{"compound": "bare SrO-terminated tetragonal SrTiO₃(001)", "system": "etch step *OH + *OH → *O + H2O(g) (H2O forming from OH and a neighbouring OH; once the site has reacted with 2 HBr), 1.21 nm^2 surface supercell", "method": "r2SCAN+rVV10", "remark": "not checked against measurements; the product is barely a minimum", "ΔE_des of the gaseous product [eV]": 1.13}
{"compound": "amorphous In-Zn oxide (In:Zn = 1:3)", "system": "O atom (bonded to 1 In and 3 Zn; 2.65 Å from the defect) at interstitial H (charge +1; as a hydroxyl; nearest metals Zn at 2.3 Å, Zn at 2.3 Å, Zn at 2.5 Å, Zn at 2.5 Å and In at 2.6 Å)", "method": "DFT (r2SCAN)", "remark": "not checked against measurements; a learned potential made the glass; without the cell's charged background, about 0.2 eV higher per unit of positive charge; with the core hole its sign may differ", "O 1s binding energy shift without final-state effects, relative to the O average in the defect-free film [eV]": -0.07, "O 1s binding energy shift without final-state effects, relative to the same atom in the absence of the defect [eV]": -0.01}
{"compound": "heavily tantalum-doped SnO₂ (P42/mnm) with 3.12% tin-site substitution (8.6×10²⁰ cm⁻³)", "system": "periodic dopants in charge state q = 0, undoped lattice parameters from r2SCAN, w/o SOC", "method": "TASK on r2SCAN geometries", "remark": "not checked against measurements; the Fermi level is uncertain", "E_F relative to the CB edge [eV]": 0.996}
{"compound": "amorphous InGaZnO4", "system": "Zn atom (bonded to 6 O; 3.92 Å from the defect) at an O vacancy holding two H (charge 0; as two H on metals; the missing O was bonded to 3 In and 1 Ga; nearest metals Ga at 1.7 Å, In at 2.1 Å, In at 2.3 Å, In at 2.6 Å and Zn at 3.4 Å)", "method": "DFT (r2SCAN)", "remark": "not checked against measurements; a learned potential made the glass; with the core hole its sign may differ", "Zn 1s binding energy shift without final-state effects, relative to the Zn average in the defect-free film [eV]": -0.18, "Zn 1s binding energy shift without final-state effects, relative to the same atom in the absence of the defect [eV]": 0.02}
{"compound": "TS geometry for migration of atomic nitrogen into Mo(110)", "system": "5.3 N/nm² (3/cell), weakest-bound adatom, surface ↔ subsurface (≤ 2.15 Å deep), most stable site of each, rest on the surface", "method": "rev-vdW-DF2", "height h of N above the top atoms of the bare surface [angstrom]": -0.78, "minimum N–Mo interatomic distance [angstrom]": 1.92, "distance from N to its nearest N neighbor in the adlayer [angstrom]": 3.08, "Bader charge on N [e]": -1.34}
{"compound": "the gas-phase dissociative electron attachment e⁻ + Zr(OiPr) → Zr⁻ + OiPr", "method": "r2SCAN-D4//ωB97X-D3(BJ)", "remark": "not checked against measurements; an atom's spin-orbit lowering may be too small", "thermodynamic threshold energy at 0 K [eV]": 4.13}
{"compound": "AsGa", "system": "nearest-neighbor V_{As}–V_{Ga} pair, charge -1, spin 1/2, about Cs symmetry, nucleus: As with 4 Ga at 2.44 to 2.49 Å, 2.47 Å from the atom with the most spin, mean of 2 alike", "method": "hybrid DFT (HSE06)", "remark": "this charge is never the stable one; the isotropic part lacks core polarization; in a test radical the isotropic part was over 25% off the all-electron value", "smallest-magnitude principal value of the ⁷⁵As hyperfine tensor [MHz]": 28.0, "principal HFCC A(⁷⁵As), intermediate in magnitude [MHz]": 31.7, "⁷⁵As principal hyperfine coupling constant of largest magnitude [MHz]": 68.8}
{"compound": "Al-doped HfO2/SiO2 on Si(001)", "system": "O atom (bonded to 2 Si at 1.63 to 1.65 Å with an angle of 147°; 1.6 Å from the defect's centre; 0.1 Å into the Si from the Si/SiO2 interface at the channel's upper face) at a Si dangling bond (backed by two Si and one O) (charge 0; spin moment 1 μB; 0.6 Å into the Si from the Si/SiO2 interface at the channel's upper face) in a stack", "method": "PBEsol ΔSCF on HSE06 geometries", "remark": "atoms' shifts narrowly missed their lab check; one small model of the interface; the mean of any spin-split line; includes this model's interface dipole", "O 1s core-level shift relative to the mean binding energy inside the defect-free amorphous SiO₂ on the channel's upper face [eV]": -1.15}
{"compound": "Zn-W co-doped wurtzite AlN with 6.25% Zn and 2.08% W on the cation sites", "system": "fully relaxed Al₄₄Zn₃WN₄₈ supercell, one special quasi-random structure", "method": "DFT (r2SCAN)", "remark": "the same calculation in r2SCAN+rVV10 missed its lab check", "thickness-mode electromechanical coupling coefficient kt² [%]": 6.5}
{"compound": "gas-phase dissociation SnH3(NHtBu) → SnH2(NHtBu) + H", "method": "r2SCAN-D4//ωB97X-D3(BJ)", "remark": "not checked against measurements", "bond dissociation energy (BDE) at 0 K [eV]": 2.86}
{"compound": "the reaction CHCO* → CHC* + O* on Co(0001)", "method": "r2SCAN+rVV10//rev-vdW-DF2", "remark": "the same calculation in rev-vdW-DF2 missed its lab check", "intrinsic activation energy of the surface step, from the adsorbed reactant [eV]": 1.56}
{"compound": "W(110)/amorphous HfO₂/W(110) stack", "system": "model's 6 O atoms bonded to two Hf and two W in the amorphous HfO2 in a stack", "method": "PBEsol on r2SCAN geometries", "remark": "atoms' shifts narrowly missed their lab check; one small model of the interface; the stack has a lower, rebuilt form; the shift's zero is unsure by a few tenths of an eV", "O 1s ΔBE (initial state, mean) vs. the a-HfO₂ average at 3–5.5 Å from the metal [eV]": 0.68, "min. initial-state O 1s BE shift vs. the mean BE in a-HfO₂, 3–5.5 Å from the metal [eV]": 0.42, "maximum initial-state O 1s core-level shift relative to the mean line in amorphous HfO₂ 3 to 5.5 Å from the metal [eV]": 0.79}
{"compound": "HfO₄Zr", "space_group": "Pc, no. 7", "system": "nearest-neighbor Al_{Hf}–Hᵢ pair, polar orthorhombic phase, alternating Hf/Zr (001) layers, charge state -2", "method": "DFT (r2SCAN)", "q_Bader(O) for one atom 1.4 Å from the defect center [e]": -1.41, "q_Bader(O) for one atom 1.6 Å from the defect center [e]": -1.43, "q_Bader(O) for one atom 2.3 Å from the defect center [e]": -1.29, "q_Bader(O) for one atom 2.4 Å from the defect center [e]": -1.30, "q_Bader(Hf) for one atom 2.5 Å from the defect center [e]": 2.61, "q_Bader(O) for one atom 2.6 Å from the defect center [e]": -1.42}
{"compound": "Ru(0001) with a quarter monolayer of atomic oxygen adsorbed at hcp hollows in a (2×2) arrangement", "system": "O atom (in C9H9O3Ru; bonded to C) of the adsorbed product of the step Ru(dmbd)(CO)3 → C9H9O3Ru* + H* (Ru(dmbd)(CO)3 dissociates at a C-H bond of one of the diene's methyls; dmbd = 2,3-dimethylbutadiene), θ = 0.99 nm⁻²", "method": "r2SCAN on r2SCAN+rVV10 geometries", "remark": "the product may have lower forms", "O Bader charge (ground state) [e]": -1.13, "Bader atomic charge q(O) in the core-hole final state, hole charge counted [e]": -0.71, "increase in the adsorbate's Bader electron population with the core hole (an overestimate of the charge transfer)": 0.87}
{"compound": "gas-phase abstraction Cu(iPr-amd) + H → Cu(CH3CH(CH3)NC(CH3)NC(CH3)CH3) + H2", "system": "iPr-amd: N,N'-diisopropylacetamidinate", "method": "transition-state theory with Eckart tunneling on ωB97M-V//ωB97X-D3(BJ)", "remark": "not checked against measurements; in ωB97M-V at 300 °C it's limited by collisions, so only an upper bound; overstated, as the saddle lies below the reactants", "log10 rate constant (cm3 molecule-1 s-1, 100 °C, high-P limit)": -8.7, "log10 rate constant (cm3 molecule-1 s-1, 200 °C, high-P limit)": -8.6, "log10 rate constant (cm3 molecule-1 s-1, 300 °C, high-P limit)": -8.6, "log10 rate constant (cm3 molecule-1 s-1, 400 °C, high-P limit)": -8.5}
{"compound": "amorphous TiO₂ surface bearing 4.1 OH groups per nm²", "system": "reaction Ru(tmm)(CO)3 → Ru(tmm)(CO)2* + CO (Ru(tmm)(CO)3 = tricarbonyl(trimethylenemethane)ruthenium) at a full inhibitor layer of pyridine (bound by pyridine + H* → C5H6N*; 1.4 per nm²), 1.46 nm² periodic slab, gas held at 10 Pa", "method": "transition-state theory on HSE06-D3(BJ)//r2SCAN+rVV10", "remark": "not checked against measurements; one patch of a glass that a learned potential made; the reference layer relaxed to a lower form; the separated products may be too high; with estimated vibrations", "Arrhenius-form activation energy for release of the gaseous product from the surface at 250 °C [eV]": 0.22, "log10 k_des (k_des in s⁻¹) for the gaseous product at 250 °C": 12.2}
{"compound": "elementary step CH₃C(N)CHO* + * → CH₃C(CH)N* + O* on Cu(111)", "method": "harmonic transition-state theory on r2SCAN+rVV10//rev-vdW-DF2", "remark": "the same calculation in rev-vdW-DF2 missed its lab check on barriers", "200 °C forward rate constant, log10(k/s⁻¹)": -7.3, "300 °C forward rate constant, log10(k/s⁻¹)": -3.8, "400 °C forward rate constant, log10(k/s⁻¹)": -1.3, "log10(k_rev/s⁻¹) at 300 °C, per site at unit coverages": 1.9}
{"compound": "amorphous SiO2 on rutile SnO2(101)", "system": "O atom (bonded to 1 Si at 1.63 Å and 1 Sn at 1.94 Å with an angle of 114°; at the interface) in a stack", "method": "r2SCAN ΔSCF on HSE06 geometries", "remark": "atoms' shifts narrowly missed their lab check; one small model of the interface", "core-level O 1s binding-energy shift (relative to the mean line inside the rutile SnO2) [eV]": 0.94}
{"compound": "MoO₂Cl₂(g) + 2 SiCl₄(g) + 7 H₂(g) → MoSi₂(s) + 10 HCl(g) + 2 H₂O(g)", "method": "ωB97M-V with measured sublimation enthalpies and rev-vdW-DF2's formation energy of the solid", "remark": "this method missed its lab check", "reaction enthalpy at 298 K [eV]": 3.48}
{"compound": "nonpolar o-phase (Pbcn) ZrO₂ (010) film with 4 layers of metal ions and vacuum on both sides", "system": "pristine surface, indexed using lattice parameters 5.0, 5.6 and 5.2 Å", "method": "r2SCAN+rVV10", "remark": "not checked against measurements; the Pbcn crystal isn't quite a minimum; it may have no barrier to the lower form; only metastable", "interlayer spacing between cation layers 1 and 2 (numbered from the surface, averaged over both faces) [angstrom]": 2.830, "interlayer spacing between cation layers 2 and 3 (numbered from the surface, averaged over both faces) [angstrom]": 2.817}
{"compound": "β-Si3N4(0001) with 6.0 NH2 and 6.0 NH per nm²", "system": "etch step (*N)2(*NH)SiF + H2O(g) → (*N)2SiF(OH)···*NH2 (H2O adding across the Si-N back bond (to *NH); biaxially strained by +4%), 1.62 nm² cell", "method": "HSE06-D3(BJ)//r2SCAN+rVV10", "theoretical electronic band gap of the thin slab prior to the step, with surface states included [eV]": 4.41, "pre-reaction highest occupied energy level of the slab with respect to vacuum [eV]": -5.15, "slab conduction band minimum (CBM) including surface states, relative to vacuum, before reaction [eV]": -0.74, "theoretical E_g of the thin slab at the TS, surface states included [eV]": 4.45, "theoretical E_gap (thin slab, incl. surface states, products adsorbed) [eV]": 4.31}
{"compound": "Ta-O hydrolysis step in acidic wet etching of Ta₂O₅ (modeled by the TaO(OH)₂-OTaO(OH)₂ cluster) with aqueous H₃O⁺", "system": "hydrolytic pathway, 1 M etchant, 4 added explicit waters", "method": "r2SCAN-D4/SMD//B3LYP-D4", "remark": "this method missed its lab check; includes the metal's uptake of water; the metal may hold too few waters; forms with a further bridge, which can be much lower, were left out", "G_rel of the reactant complex (RC) at 25 °C, with the infinitely separated reactants set to zero [kJ mol⁻¹]": -83.2, "Gibbs energy of the activated complex for tantalum–oxygen bond rupture minus that of the isolated reactants at 25 °C [kJ mol⁻¹]": -18.1, "relative Gibbs energy of the post-reaction complex (25 °C, separated reactants as zero) [kJ mol⁻¹]": -37.6}
{"compound": "SrTiO₃ (perovskite, 4 f.u.) with 1 In-for-Ti and 1 Ta-for-Ti substitutions", "system": "minimum-energy configuration among those sampled, fully optimized, P1 symmetry, a ≤ b ≤ c in pseudocubic notation, monodomain, clamped-cell response at 0 K", "method": "r2SCAN+rVV10 with PBEsol's Born charges and ε∞", "remark": "this method missed its lab check; the cell is polar, so this may be a frozen ferroelectric's response; omits the quantum motion that keeps real SrTiO3 non-polar", "isotropic average of the static dielectric tensor": 67.7, "total (electronic + ionic) dielectric constant along a": 57.4, "static relative permittivity along the b axis": 68.8, "static k value in the c direction": 76.7}
{"compound": "CuAu-type As₂GaIn", "system": "Si_{In} defect, In and Ga in alternate (001) planes (the real alloy is mostly random), charge +1, atom: As with 1 Si at 2.41 Å, 2 Ga at 2.55 Å and 1 In at 2.67 Å, 2.4 Å from the defect", "method": "r2SCAN ΔSCF", "remark": "such values missed their lab check; one k-point can split like atoms by about 0.3 eV", "As 3d core-level shift relative to the perfect crystal [eV]": 0.61, "initial-state As 3d binding-energy shift with respect to the pristine crystal [eV]": 0.61, "final-state term of the As 3d CLS (referenced to the defect-free bulk) [eV]": 0.00}
{"compound": "CH2 adsorbed on Al-terminated Al3Ti(110)", "method": "r2SCAN+rVV10//rev-vdW-DF2", "remark": "the same calculation in rev-vdW-DF2 missed its lab check", "formation energy ΔE_f with respect to gaseous CH₄ and H₂ [eV]": 0.89}
{"compound": "Si on Ga's site with added H near the interface of amorphous HfO2 on amorphous InGa3Zn2O8", "system": "3.0 Å into the amorphous InGa3Zn2O8 from interface 1", "method": "DFT (r2SCAN)", "remark": "one site in one model; this method missed its lab check", "O-H bond length, charge state +2 [angstrom]": 0.969, "harmonic O-H stretch wavenumber, charge state +2 [cm^-1]": 3706, "anharmonic ν(O-H), q = +2 [cm^-1]": 3534, "harmonic O-D bond-stretching wavenumber, charge state q = +2 [cm^-1]": 2698, "anharmonic O-D LVM wavenumber, q = +2 [cm^-1]": 2606}
{"compound": "Ta", "space_group": "Im-3m, no. 229", "system": "tensile loading in the [111] direction, uniaxial stress state", "method": "DFT (r2SCAN)", "remark": "the structure may change to another form before the highest stress; past the first instability in r2SCAN", "strain perpendicular to both the pulling direction and [1-10] at 37.5% axial extension [%]": -8.7, "strain perpendicular to both the pulling direction and [1-10] at 40% axial extension [%]": -9.2, "strain perpendicular to both the pulling direction and [1-10] at 42.5% axial extension [%]": -9.8}
{"compound": "two-atom system of uncharged As and Lu in free space", "system": "lowest state identified, spin-unrestricted SCF", "method": "scalar-relativistic r2SCAN", "mean-square total spin ⟨S²⟩ at a distance of 0.35 Å": 2.01, "mean-square total spin ⟨S²⟩ at a distance of 0.4 Å": 0.00, "mean-square total spin ⟨S²⟩ at a distance of 0.45 Å": 0.00, "mean-square total spin ⟨S²⟩ at a distance of 0.5 Å": 0.00, "mean-square total spin ⟨S²⟩ at a distance of 0.6 Å": 2.00, "mean-square total spin ⟨S²⟩ at a distance of 0.7 Å": 2.01}
{"compound": "Mo2BC", "space_group": "Cmcm", "system": "axes c < a < b", "method": "DFT (r2SCAN)", "remark": "the lattice has imaginary phonons at 295 K in one or more functionals", "a-axis lattice constant [angstrom]": 3.098, "b-axis length [angstrom]": 17.407, "unit-cell parameter c [angstrom]": 3.065}
{"compound": "amorphous indium gallium zinc oxide with an atomic ratio of In:Ga:Zn = 3:1:1", "system": "Zn atom (bonded to 4 O; 3.91 Å from the defect) at an O vacancy (charge 0; the missing O was bonded to 2 In and 1 Zn; nearest metals In at 2.0 Å, Zn at 2.1 Å, In at 2.6 Å, In at 2.7 Å and Ga at 3.4 Å)", "method": "LAK on r2SCAN geometries", "remark": "such values missed their lab check; a learned potential made the glass; it may ionize in a larger cell", "QCC C_Q for Zn-67 [MHz]": 16.5}
{"compound": "amorphous indium gallium zinc oxide with an atomic ratio of In:Ga:Zn = 4:1:1", "system": "In atom (bonded to 5 O; 3.01 Å from the defect) at interstitial H (charge +1; as a hydroxyl; nearest metals Zn at 2.5 Å, In at 2.6 Å, Ga at 2.6 Å, In at 2.7 Å and In at 3.0 Å)", "method": "HSE06 on r2SCAN geometries", "remark": "such values missed their lab check, which had only other elements; a learned potential made the glass", "¹¹⁵In NQCC (C_Q) [MHz]": -304}
{"compound": "Mo(NH)Br₂/β-Mo₂N(001) (mixed Mo/N termination)", "method": "rev-vdW-DF2", "remark": "some starts fell apart, so it may be short-lived", "d_min(Mo–N), adsorbate Mo to surface N [angstrom]": 1.98, "shortest Mo(adsorbate)–Mo(surface) bond length [angstrom]": 2.60, "d_min(Br–Mo), adsorbate Br to surface Mo [angstrom]": 2.69, "d_min(N–Mo), adsorbate N to surface Mo [angstrom]": 2.14, "intramolecular Mo–Br bond length of the adsorbed species [angstrom]": 2.57, "intramolecular Mo–N bond length of the adsorbed species [angstrom]": 2.02}